Q: What does PET-MAD-S 1.6 (machine-learned potential) give for YAlO3 (R-3c) (+1% biaxial strain in the (0001) plane)?
A: The total energy per atom referenced to zero strain is 3.178 meV atom⁻¹ and the mean in-plane stress σ∥ (positive = tensile) is 4.950 GPa.

Q: What does PBE+D3(BJ) give for CuGaSTe (I212121) (-2.4% biaxial strain in the (010) plane)?
A: The total energy per atom referenced to zero strain is 5.582 meV atom⁻¹ and the mean in-plane stress σ∥ (positive = tensile) is -1.855 GPa.

Task: estimate the GFN1-xTB (tight binding) result for hexagonal-diamond Ge (P63/mmc) (+3.6% biaxial strain in the (10-10) plane, other dimensions held).
Answer: total energy per atom referenced to zero strain 28.35 meV atom⁻¹ and mean in-plane stress σ∥ (positive = tensile) 4.670 GPa

Q: What does PET-MAD-S 1.6 (machine-learned potential) give for NbBi (I41md) (+1.6% biaxial strain in the (001) plane)?
A: The total energy per atom referenced to zero strain is 8.693 meV atom⁻¹ and the mean in-plane stress σ∥ (positive = tensile) is 3.722 GPa.

Q: What does EAM (force field) give for Fe14CoNi (Cmmm) (+2% biaxial strain in the (001) plane)?
A: The total energy per atom referenced to zero strain is 8.974 meV atom⁻¹ and the mean in-plane stress σ∥ (positive = tensile) is 5.885 GPa.

Q: What does GFN1-xTB (tight binding) give for HfTi4C2N3 (R3m) (+1% biaxial strain in the (0001) plane)?
A: The total energy per atom referenced to zero strain is 3.028 meV atom⁻¹ and the mean in-plane stress σ∥ (positive = tensile) is 4.173 GPa.

Task: estimate the r²SCAN result for a two-dimensional crystal of PbO (+2% uniaxial strain along a shortest lattice vector).
Answer: total energy per atom referenced to zero strain 1.831 meV atom⁻¹ and σ2D (uniaxial, tensile positive) 0.937 N/m

Task: estimate the PET-OMat-S (machine-learned potential) result for Pt4Pd2GeSi2 (Immm) (+3% uniaxial strain along [010], other dimensions held).
Answer: total energy per atom referenced to zero strain 9.847 meV atom⁻¹ and uniaxial stress σ (positive in tension) 6.302 GPa

Task: estimate the PET-OMat-S (machine-learned potential) result for Co3Ni5Si3Ge (Pm) (+3.38% shear strain between [001] and [100]).
Answer: total energy per atom referenced to zero strain 2.553 meV atom⁻¹ and τ 2.148 GPa

Task: estimate the PET-OMat-S+D3(BJ) (machine-learned potential) result for ZnZrI6 (R3) (+1.5% shear strain between [11-20] and [1-100]).
Answer: total energy per atom referenced to zero strain 0.159 meV atom⁻¹ and τ 0.110 GPa

Task: estimate the PET-OMat-S (machine-learned potential) result for Ce3ZrO8 (C2/m) (+1.5% biaxial strain in the (100) plane, other dimensions held).
Answer: total energy per atom referenced to zero strain 6.981 meV atom⁻¹ and mean in-plane stress σ∥ (positive = tensile) 5.537 GPa

Task: estimate the HSEsol result for CdZnO2 (P3m1) (-0.75% biaxial strain in the (10-10) plane) (remark: doubtful: it includes the strain energy of another functional's geometry).
Answer: total energy per atom referenced to zero strain -1.257 meV atom⁻¹

Q: What does GFN1-xTB (tight binding) give for Ga4SbAs3 (P-43m) (+3% uniaxial strain along [110])?
A: The total energy per atom referenced to zero strain is 4.706 meV atom⁻¹ and the uniaxial stress σ (positive in tension) is 1.956 GPa.

Q: What does LDA give for a sheet of PbGeCTe (-1% biaxial strain in its plane)?
A: The total energy per atom referenced to zero strain is 3.972 meV atom⁻¹ and the mean in-plane 2D stress (positive = tensile) is -2.805 N/m.

Q: What does WC give for BaPbN2C2S2Cl2 (Pm) (-2.4% uniaxial strain along [010], other dimensions held)?
A: The total energy per atom referenced to zero strain is 2.099 meV atom⁻¹ and the uniaxial stress σ (positive in tension) is -1.340 GPa.

Q: What does GGA-PBE give for MoSn2 (P6222) (+1.6% biaxial strain in the (0001) plane, other dimensions held)?
A: The total energy per atom referenced to zero strain is 8.262 meV atom⁻¹ and the mean in-plane stress σ∥ (positive = tensile) is 3.988 GPa.

Q: What does PET-OMAD-S (machine-learned potential) give for SnSi2 (I-4m2) (-0.75% biaxial strain in the (001) plane)?
A: The total energy per atom referenced to zero strain is 0.871 meV atom⁻¹ and the mean in-plane stress σ∥ (positive = tensile) is -0.768 GPa.

Task: estimate the GGA-PBE result for tetragonal BaTiO3 (P4mm) (+1% uniaxial strain along [001], other dimensions held).
Answer: total energy per atom referenced to zero strain 0.201 meV atom⁻¹ and uniaxial stress σ (positive in tension) 0.859 GPa

Task: estimate the PET-OMat-S (machine-learned potential) result for Ge2SiN4 (I-42d) (-3.6% biaxial strain in the (001) plane).
Answer: total energy per atom referenced to zero strain 25.10 meV atom⁻¹ and mean in-plane stress σ∥ (positive = tensile) -9.569 GPa

Q: What does GGA-PBE give for In3PAsSb (Cm) (+1.2% biaxial strain in the (100) plane)?
A: The total energy per atom referenced to zero strain is 2.613 meV atom⁻¹ and the mean in-plane stress σ∥ (positive = tensile) is 1.102 GPa.

Task: estimate the MACE-MPA-0 (machine-learned potential) result for trigonal Ti2C (R-3m) (-0.5% biaxial strain in the (10-10) plane).
Answer: total energy per atom referenced to zero strain 0.590 meV atom⁻¹ and mean in-plane stress σ∥ (positive = tensile) -1.436 GPa

Q: What does rigid-ion Morse (force field) give for TiSi2O6 (C222) (-2.4% uniaxial strain along [010])?
A: The total energy per atom referenced to zero strain is 2.468 meV atom⁻¹ and the uniaxial stress σ (positive in tension) is -2.058 GPa.

Task: estimate the MACE-MPA-0 (machine-learned potential) result for Nb4AsP3 (Cm) (+3% biaxial strain in the (001) plane, other dimensions held).
Answer: total energy per atom referenced to zero strain 34.18 meV atom⁻¹ and mean in-plane stress σ∥ (positive = tensile) 10.26 GPa

Task: estimate the GGA-PBE result for defect chalcopyrite ZnIn2Se4 (+2% biaxial strain in the (001) plane).
Answer: total energy per atom referenced to zero strain 2.980 meV atom⁻¹ and mean in-plane stress σ∥ (positive = tensile) 0.822 GPa